Co5Ni3Si4 (space group Pm), neutral Ni vacancy (site 2 of 3), 24-atom cell by r²SCAN → density of states within about 0.4 eV of the Fermi energy 0.772 states/eV per atom
Ir-Ga-Al compound IrGaAl4 (space group Fddd) by N12 → density of states within about 0.4 eV of the Fermi energy 0.312 states/eV per atom
Ti2V2CN3 (space group R-3m) by r²SCAN → density of states within about 0.4 eV of the Fermi energy 0.575 states/eV per atom
hafnium tantalum nitride (HfTaN2) (space group P-3m1), substitutional Ti impurity at the Hf site (Ti_Hf), 1 in 9 by r²SCAN → density of states within about 0.4 eV of the Fermi energy 0.423 states/eV per atom
PdNb2S2Se4 (space group C2/m), neutral Se monovacancy (V_Se) (next to 2 Nb and 1 Pd), 27-atom cell by rVV10 → density of states within about 0.4 eV of the Fermi energy 0.370 states/eV per atom
tungsten molybdenum nitride (WMo5N6) (space group R32), neutral Mo monovacancy (V_Mo) (site 3 of 3), 48-atom cell by HSE → density of states within about 0.4 eV of the Fermi energy 0.406 states/eV per atom
cobalt nickel germanide (Co3Ni5Ge8) (space group Pm) by r²SCAN → density of states within about 0.4 eV of the Fermi energy 0.357 states/eV per atom
W-Ir compound W3Ir (space group Pm-3n) by r²SCAN → density of states within about 0.4 eV of the Fermi energy 0.919 states/eV per atom, arithmetic mean of the Voigt and Reuss shear moduli 147.3 GPa, polycrystalline Young's modulus (Hill) 385.6 GPa, elastic stiffness constant C11 652.7 GPa, elastic stiffness constant C12 178.4 GPa, elastic stiffness constant C44 106.0 GPa
Nb2SSe3 (space group P-6m2) by rVV10 → density of states within about 0.4 eV of the Fermi energy 0.753 states/eV per atom
Cs2RbTiF6 (space group I4/m) by optPBE-vdW → density of states within about 0.4 eV of the Fermi energy 0.382 states/eV per atom, spin polarisation near the Fermi level 97.51 %, maximum spin magnetic moment on a single atom 0.889 μ_B
strontium palladium copper antimonide (Sr2Pd3CuSb4) (space group P-4m2) by GGA-PBEsol → density of states within about 0.4 eV of the Fermi energy 0.388 states/eV per atom
Co-Cu-Al compound Co3CuAl3 (space group R3m), substitutional Hg impurity at the Al site (Hg_Al) (next to 6 Al and 6 Co), 16.7% Hg by GGA-PBEsol → density of states within about 0.4 eV of the Fermi energy 0.788 states/eV per atom, maximum spin magnetic moment on a single atom 1.736 μ_B
In-Sn compound In7Sn5 (space group Pmm2), substitutional Cd impurity at the Sn site (Cd_Sn) (next to 6 In and 6 Sn), 1 in 15 by HISS → density of states within about 0.4 eV of the Fermi energy 0.394 states/eV per atom
Ti8CN4 (space group P-4m2), W substituting for Ti (site 1 of 4), 1 in 16 by MS-B86bl → density of states within about 0.4 eV of the Fermi energy 0.531 states/eV per atom
scandium iron ruthenium silicide (Sc3FeRu2Si3) (space group Amm2) by GGA-PBEsol → density of states within about 0.4 eV of the Fermi energy 0.421 states/eV per atom, spin polarisation near the Fermi level -2.80 %, maximum spin magnetic moment on a single atom 0.526 μ_B, mixing energy relative to ScRuSi and ScFeSi in the P-62m structure -0.028 meV/atom
Nb-W-Mo compound NbW6Mo (space group P4/mmm), neutral Mo-on-W antisite defect (Mo_W) (site 3 of 3), 32-atom cell by r2SCAN+D3(BJ)+SOC → density of states within about 0.4 eV of the Fermi energy 0.385 states/eV per atom
Sn5Si2Ge7 (space group R3m), neutral H interstitial, 42-atom cell by HSE → density of states within about 0.4 eV of the Fermi energy 0.100 states/eV per atom
W-Rh compound W3Rh5 (space group Amm2) by HSE → density of states within about 0.4 eV of the Fermi energy 0.555 states/eV per atom
Fe2CoGe (space group F-43m), Sc substituting for Co, 1 in 8 by r2SCAN+rVV10 → density of states within about 0.4 eV of the Fermi energy 0.603 states/eV per atom, spin polarisation near the Fermi level -35.42 %, M_tot per cell 45.4 μ_B, maximum spin magnetic moment on a single atom 2.894 μ_B
Au-Sn compound Au2Sn3 (space group R-3c), substitutional Ag impurity at the Au site (Ag_Au), 1 in 12 by r2SCAN+D3(BJ)-ATM → density of states within about 0.4 eV of the Fermi energy 0.413 states/eV per atom
Ta-Mo-Co-Ni compound Ta2MoCo8Ni (space group P3m1), neutral Co monovacancy (V_Co) (next to 12 Co, 3 Mo and 1 Ta), 36-atom cell by GGA-PBEsol → density of states within about 0.4 eV of the Fermi energy 1.311 states/eV per atom, spin polarisation near the Fermi level -13.22 %, M_tot per cell 10.24 μ_B, maximum spin magnetic moment on a single atom 0.837 μ_B
MAX-phase niobium gallium carbide, substitutional N impurity at the C site (N_C), 1 in 8 by r²SCAN → density of states within about 0.4 eV of the Fermi energy 0.393 states/eV per atom
Sc-Ag-Zn-Ga compound Sc4AgZnGa2 (space group R-3m) by GGA-PBEsol → density of states within about 0.4 eV of the Fermi energy 0.738 states/eV per atom
TaNb5C6 (space group R32), O substituting for C (site 3 of 3), 1 in 12 by r²SCAN → density of states within about 0.4 eV of the Fermi energy 0.448 states/eV per atom